Calculated properties

Within r²SCAN+rVV10, 4H-LaLuO3 (stress-free, space group P31c) (remark: not checked against measurements; the 4H hexagonal cell is probably only metastable; the 4H hexagonal cell's phonons weren't tested) is found to have an average La–ligand bond length of 2.450 Å, a La-site ECoN of 5.5, an average Lu–ligand bond length of 2.190 Å and a Lu-site ECoN of 5.8.